Q: What does r2SCAN+rVV10 give for one F atom on free-standing graphene with a divacancy whose 4 rim atoms each carry one H (remark: barely checked against measurements)?
A: The adsorption energy at the most favorable site (isolated-atom reference, positive if exothermic) is 2.54 eV, the relative energy at the most stable site, ½ F2 reference is -1.70 eV and the change in adsorption energy from the pristine sheet to the deepest site, negative if more strongly bound is -1.03 eV.

Q: What does DFT-r2SCAN give for the Al-Mo pair (Al on Cu's site and Mo on Cu's site) in copper (Cu) (space group Fm-3m, No. 225) (supercell of 108 sites, pair distance 4.42 Å, ideal sites 4.37 Å apart, 2 shared host neighbours) (remark: this method missed its lab check on indium's pairs in Cu and Ag)?
A: The binding energy (positive for attraction) is 0.046 eV.

Q: What does HSE06+rVV10 on r2SCAN+rVV10 geometries give for one In atom on free-standing monolayer 1H-MoS2 with O in place of both S atoms of one column (remark: the same calculation in r2SCAN+rVV10 missed its lab check)?
A: The binding energy at the most stable site, relative to the free atom (positive = bound) is 1.94 eV, the transition-state energy for penetration relative to the free atom is 3.94 eV, the lowest-energy-site energy with respect to an adatom on the pristine monolayer is -0.45 eV and the energy of the penetration transition state referenced to the adatom on the pristine sheet is 5.43 eV.

Task: estimate the RPBE on rescaled r2SCAN geometries result for the N-O pair (interstitial N and interstitial O) in ruthenium monoaluminide (RuAl) (space group Pm-3m, No. 221) (CsCl type structure, 108-site supercell, 2.42 Å apart, sharing 1 host neighbour, N beside 2 Al and 4 Ru, O beside 2 Al and 2 Ru) (remark: not checked against measurements; the interaction reaches far, so further shells and periodic images may matter).
Answer: binding energy (positive for attraction) -0.380 eV

Task: estimate the RPBE on r2SCAN+rVV10 geometries result for one Y atom on substrate-free monolayer 1H-MoSe2 with a Mo-centred vacancy complex that includes all six Se neighbours, three from each face (remark: the same calculation in r2SCAN+rVV10 missed its lab check; the empty opening is metastable).
Answer: binding energy at the most stable site, relative to the free atom (positive = bound) 7.30 eV, transition-state energy for penetration relative to the free atom -6.95 eV, lowest-energy-site energy with respect to an adatom on the pristine monolayer -5.90 eV and energy of the penetration transition state referenced to the adatom on the pristine sheet -5.56 eV

Task: estimate the r2SCAN+rVV10 result for single Ca atom on a pristine 2D GaS sheet, one monolayer thick and freestanding (remark: this method missed its lab check).
Answer: binding energy at the most stable site, relative to the free atom (positive = bound) 1.80 eV, transition-state energy for penetration relative to the free atom 0.63 eV, relative energy of the deepest site (zero: Ca atom in its bulk) 0.43 eV and ΔE_TS for passing through the sheet (ref. bulk Ca) 2.87 eV

Task: estimate the r2SCAN+rVV10 result for one O atom on free-standing graphene with a trivacancy (remark: barely checked against measurements).
Answer: adsorption energy at the most favorable site (isolated-atom reference, positive if exothermic) 7.51 eV, relative energy at the most stable site, ½ O2 reference -4.71 eV and change in adsorption energy from the pristine sheet to the deepest site, negative if more strongly bound -5.72 eV

Q: What does DFT-r2SCAN give for the Al-P pair (Al on Ru's site and P on Ru's site) in elemental ruthenium (Ru) (space group P6_3/mmc, No. 194) (supercell of 96 sites, pair distance 2.90 Å, ideal sites 2.65 Å apart, 2 shared host neighbours) (remark: this method missed its lab check on indium's pairs in Cu and Ag; the interaction reaches far, so further shells and periodic images may matter)?
A: The binding energy (positive for attraction) is 0.136 eV.

Q: What does RPBE on r2SCAN+rVV10 geometries give for single Pb atom on suspended single-layer 1T-ZrS2 with one V_S in the top face (remark: the same calculation in r2SCAN+rVV10 missed its lab check)?
A: The binding energy at the most stable site, relative to the free atom (positive = bound) is 2.32 eV, the transition-state energy for penetration relative to the free atom is 1.25 eV, the lowest-energy-site energy with respect to an adatom on the pristine monolayer is -0.33 eV and the energy of the penetration transition state referenced to the adatom on the pristine sheet is 3.24 eV.

Q: What does r2SCAN+rVV10 give for one Cl atom on free-standing graphene with a V2 defect (remark: barely checked against measurements)?
A: The adsorption energy at the most favorable site (isolated-atom reference, positive if exothermic) is 1.40 eV, the relative energy at the most stable site, ½ Cl2 reference is -0.11 eV and the change in adsorption energy from the pristine sheet to the deepest site, negative if more strongly bound is -0.52 eV.

Q: What does RPBE-D3(0) on r2SCAN+rVV10 geometries give for C/1H-WSe2 (one C atom, pristine free-standing monolayer) (remark: barely checked against measurements; a lower state that displaces an atom of the sheet isn't counted)?
A: The adsorption energy at the most favorable site (isolated-atom reference, positive if exothermic) is 3.87 eV.

Q: What does rev-vdW-DF2 on r2SCAN+rVV10 geometries give for one cesium atom on an unsupported GaS monolayer with one sulfur vacancy on the upper side (remark: the same calculation in r2SCAN+rVV10 missed its lab check)?
A: The binding energy at the most stable site, relative to the free atom (positive = bound) is 2.28 eV, the transition-state energy for penetration relative to the free atom is 2.43 eV, the lowest-energy-site energy with respect to an adatom on the pristine monolayer is -0.93 eV and the energy of the penetration transition state referenced to the adatom on the pristine sheet is 3.78 eV.

Q: What does r2SCAN+rVV10 give for single Sc atom on free-standing monolayer 1H-MoTe2 with a single Mo vacancy (remark: this method missed its lab check)?
A: The binding energy at the most stable site, relative to the free atom (positive = bound) is 8.85 eV, the transition-state energy for penetration relative to the free atom is -4.32 eV, the relative energy of the deepest site (zero: Sc atom in its bulk) is -4.65 eV, the ΔE_TS for passing through the sheet (ref. bulk Sc) is -0.12 eV, the lowest-energy-site energy with respect to an adatom on the pristine monolayer is -6.99 eV and the energy of the penetration transition state referenced to the adatom on the pristine sheet is -2.46 eV.

Q: What does HSE06+rVV10 on r2SCAN+rVV10 geometries give for one Pb atom on free-standing monolayer h-BN with a six-atom hole (one ring) (remark: the same calculation in r2SCAN+rVV10 missed its lab check)?
A: The binding energy at the most stable site, relative to the free atom (positive = bound) is 5.18 eV, the transition-state energy for penetration relative to the free atom is -5.18 eV, the lowest-energy-site energy with respect to an adatom on the pristine monolayer is -4.67 eV and the energy of the penetration transition state referenced to the adatom on the pristine sheet is -4.68 eV.

Task: estimate the r2SCAN+rVV10 result for single Sr atom on freestanding pristine monolayer 1T-HfS2 (remark: this method missed its lab check).
Answer: binding energy at the most stable site, relative to the free atom (positive = bound) 3.67 eV and relative energy of the deepest site (zero: Sr atom in its bulk) -1.70 eV

Task: estimate the DFT-r2SCAN result for the Mn-O pair (Mn on Mo's site and interstitial O) in Mo (space group Im-3m) (108-site supercell, 1.88 Å apart, sharing no host neighbours, O beside 5 Mo) (remark: not checked against measurements; the functionals find different magnetic states; this functional magnetizes the host in some of these cells, perhaps spuriously).
Answer: binding energy (positive for attraction) 0.867 eV

Q: What does r2SCAN+rVV10 give for single Cs atom on free-standing ML h-BN with an N-rich 5-7 tilt grain boundary (N-N bonds, misorientation 21.8°) (remark: this method missed its lab check)?
A: The binding energy at the most stable site, relative to the free atom (positive = bound) is 0.54 eV, the transition-state energy for penetration relative to the free atom is 9.26 eV, the relative energy of the deepest site (zero: Cs atom in its bulk) is 0.24 eV, the ΔE_TS for passing through the sheet (ref. bulk Cs) is 10.04 eV, the lowest-energy-site energy with respect to an adatom on the pristine monolayer is -0.26 eV and the energy of the penetration transition state referenced to the adatom on the pristine sheet is 9.54 eV.

Task: estimate the RPBE on r2SCAN+rVV10 geometries result for Bi adatom on free-standing 1L 1H-MoTe2 with one top-face Te atom exchanged for O (remark: the same calculation in r2SCAN+rVV10 missed its lab check).
Answer: binding energy at the most stable site, relative to the free atom (positive = bound) -0.02 eV, transition-state energy for penetration relative to the free atom 3.20 eV, lowest-energy-site energy with respect to an adatom on the pristine monolayer 0.02 eV and energy of the penetration transition state referenced to the adatom on the pristine sheet 3.20 eV

Task: estimate the r2SCAN+rVV10 result for Br/1H-WSe2 (one Br atom, pristine free-standing monolayer) (remark: barely checked against measurements).
Answer: adsorption energy at the most favorable site (isolated-atom reference, positive if exothermic) 0.82 eV and relative energy at the most stable site, ½ Br2 reference 0.33 eV

Task: estimate the rev-vdW-DF2 on r2SCAN+rVV10 geometries result for isolated Cd atom on substrate-free 1T-HfSe2 single layer with a cross-layer Se vacancy pair on nearest-neighbour top and bottom sites (remark: the same calculation in r2SCAN+rVV10 missed its lab check; the empty opening is metastable).
Answer: binding energy at the most stable site, relative to the free atom (positive = bound) 1.07 eV, transition-state energy for penetration relative to the free atom 0.12 eV, lowest-energy-site energy with respect to an adatom on the pristine monolayer -0.89 eV and energy of the penetration transition state referenced to the adatom on the pristine sheet 0.30 eV

Q: What does r2SCAN+rVV10 give for single Nb atom on freestanding pristine monolayer 1T-PtS2 (remark: this method missed its lab check; at its deepest site the atom has taken the place of one Pt, which it pushed off)?
A: The binding energy at the most stable site, relative to the free atom (positive = bound) is 6.42 eV and the relative energy of the deepest site (zero: Nb atom in its bulk) is 0.34 eV.

Q: What does RPBE on r2SCAN+rVV10 geometries give for one Zr atom on free-standing monolayer 1T-HfS2 with one S vacancy in the upper face (remark: the same calculation in r2SCAN+rVV10 missed its lab check; a site away from the opening is lower)?
A: The binding energy at the most stable site, relative to the free atom (positive = bound) is 5.00 eV and the lowest-energy-site energy with respect to an adatom on the pristine monolayer is -0.38 eV.

Q: What does PBEsol on rescaled r2SCAN geometries give for the Ti-H pair (Ti on Al's site and interstitial H) in aluminium (Al) (space group Fm-3m, No. 225) (3.42 Å pair in a 108-site cell, 2 host atoms common to both first shells, H–Al coordination number 4) (remark: not checked against measurements; may not be converged with the k-mesh)?
A: The binding energy (positive for attraction) is 0.034 eV.

Q: What does rev-vdW-DF2 on r2SCAN+rVV10 geometries give for one hafnium atom on an unsupported GaSe monolayer with one selenium vacancy on the upper side (remark: the same calculation in r2SCAN+rVV10 missed its lab check; a lower state that displaces an atom of the sheet isn't counted)?
A: The binding energy at the most stable site, relative to the free atom (positive = bound) is 4.83 eV and the lowest-energy-site energy with respect to an adatom on the pristine monolayer is -3.80 eV.